crystal; case; theory; remark; result
clean Cu(111) surface; "reaction HfCp(NMe2)3 → C11H22HfN3* + H* (by C-H scission; HfCp(NMe2)3 = (cyclopentadienyl)tris(dimethylamido)hafnium) at a full inhibitor layer of pivalic acid (bound by tBuCOOH → C5H9O2* + ½ H2; 3.4 per nm²), less one molecule per cell,, 1.48 nm² cell"; r2SCAN+rVV10; "an unconfirmed saddle; the inhibitors move aside, over an unknown barrier"; "Bader charge of the reacting Cu atom at the transition state 0.13 e; Bader charge of the reacting C atom at the transition state -0.38 e; Bader charge of the reacting H atom at the transition state -0.06 e"
melt-quenched amorphous InGaZnO4 (quench rate 270 K/ps); "O atom (bonded to 2 Ga and 1 Zn; 2.75 Å from the defect) at interstitial H (charge +1; as a hydroxyl; nearest metals Ga at 2.3 Å, Ga at 2.7 Å, Zn at 2.7 Å, In at 2.8 Å and Zn at 3.0 Å)"; r2SCAN; "such values missed their lab check; a learned potential made the glass"; "quadrupole coupling C_Q of ¹⁷O 3.69 MHz; field-gradient asymmetry η 0.89"
polar orthorhombic (Pca21) HfO2 with Si on 3.12% of the cation sites; stress-free, one quasi-random Hf31SiO64 cell, single domain, axis 1 the long one and 3 along the polarization as counted from fluorite; HSE06; not checked against measurements; "elastic constant C11 317 GPa; elastic constant C22 395 GPa; elastic constant C33 401 GPa; elastic constant C23 128 GPa; elastic constant C13 85 GPa; elastic constant C12 117 GPa"
zeta-Nb2O5; P interstitial; DD-RSH-CAM; "a lower state may be missing; an unsure finite-size correction; this method missed its lab check"; "transition level above valence band (+5/+4) 3.63 eV; transition level below conduction band (+5/+4) 1.33 eV"
orthorhombic Pca2₁ ZrO2; clamped to the polar phase's (001) plane at -1% biaxial strain, in its own lowest orientation; r2SCAN+rVV10; not checked against measurements; "shortest edge of the pseudocubic cell 5.010 Å; middle edge of the pseudocubic cell 5.116 Å; longest edge of the pseudocubic cell 5.218 Å"
Si3N4 in the amorphous state; reaction Si-N + HCl → Si-Cl + H-N of one molecule with one Si-N bond, at one 1.8 Å bond picked as typical, with the attacked Si bonded to 4 N, and the leaving N to 3 Si at angles of 100° and 135° to the bond; PBE0-D3(BJ) on r2SCAN+rVV10 geometries; a learned potential made the glass; computed gap of the cell at Γ (before the molecule comes) 5.17 eV
the gas-phase dissociative ionization e⁻ + ScCl3(SMe2) → ScCl2(SMe2)⁺ + Cl + 2 e⁻; -; r2SCAN-D4//ωB97X-D3(BJ); not checked against measurements; thermochemical threshold energy at 0 K 11.30 eV
gas-phase dissociative ionization e⁻ + Hf(NMe2)(OMe) → Hf(NMe2) + OCH3⁺ (rearranged) + 2 e⁻; -; CCSD(T)//ωB97X-D3(BJ); not checked against measurements; thermochemical threshold energy at 0 K 12.42 eV
Si dangling bond back-bonded to three Si atoms near the SiO2/Si(001) interface (model 3); 0.9 Å into the Si from interface 2; HSE06; one site in one model; "net spin moment (charge state +1) 0.00 μB; length of the Si atom's shortest bond, to Si (charge state +1) 2.312 Å; intrinsic atomic orbital (IAO) charge of the Si atom (charge state +1) 0.26 e"
[Mo(H2O)6]3+ in water; octahedral, quartet; ωB97M-V/SMD//B3LYP-D4 with 12 explicit outer waters; -; mean total intrinsic atomic orbital charge on the outer waters 0.92 e
wurtzite AlN with Sc on 25% of the cation sites; (0001) film at +3% biaxial strain, one quasi-random Al36Sc12N48 cell, lowest unconstrained path found for polarization reversal in 48 formula units; r2SCAN; not checked against measurements; switching barrier 55.5 meV per formula unit
GeH(SiH3)2-H + CH3CO3H reaction in water (Ge-H bond oxidation, SiGe cluster model); 3 further explicit waters, etchant at 1 mol/L, one-step oxidation; ωB97M-V/C-PCM//B3LYP-D4; "this method missed its lab check; the change with temperature is unreliable; B3LYP-D4 and ωB97M-V disagree, so the saddle may be misplaced; probably too high, as this functional overestimates saddles with a long O-O bond; ωB97M-V's barriers for Ge and SiGe are far above those from measured etch rates"; log10 of the Eyring rate per bond in s⁻¹ (80 °C, 1 mol/L of etchant) -9.5